Simulation summary

DFT-r2SCAN predicts that CdPb4S5 (space group Immm) has a cell volume per atom of 25.4 Å3/atom. DFT-r2SCAN gives TiZr5BSb2 (space group Amm2) a cell volume per atom of 20.0 Å3/atom. PET-OMat-S (machine-learned potential) predicts that Ga2Y3Ge2 (space group C2/m) has a cell volume per atom of 22.4 Å3/atom. DFT-r2SCAN gives MgZn3S2TeSe (space group Pm) a cell volume per atom of 23.1 Å3/atom. DFT-PBEsol gives Lu3YSi4 (space group Cm) a cell volume per atom of 19.8 Å3/atom. DFT-r2SCAN predicts that HgZnTe2 (space group Pmn21) has a cell volume per atom of 31.8 Å3/atom. DFT-HSE06 predicts that Pd6CuAg3Sb2 (space group Cm) (remark: doubtful: it relaxed to a cell whose proportions differ from the given one's by over 8%) has a cell volume per atom of 16.4 Å3/atom. r²SCAN+D3(BJ) predicts that CuNi2Te6 (space group C2/m) has a cell volume per atom of 22.6 Å3/atom. DFT-PBEsol gives Al5InN5As (space group Cm) a cell volume per atom of 12.8 Å3/atom. MACE-MPA-0+D3(BJ) (machine-learned potential) predicts that Li2AgAsS4 (space group I-42m) has a cell volume per atom of 20.2 Å3/atom. DFT-PBEsol gives Pd7ScGe2 (space group I4/mmm) a cell volume per atom of 15.8 Å3/atom. MACE-MPA-0 (machine-learned potential) predicts that Mo2Ge3 (space group C2/m) has a cell volume per atom of 17.1 Å3/atom.